Calculated properties

- NiYSrO$_{4}$ [Pnma]: PBE+U maximum atom-resolved spin moment 1.330 μB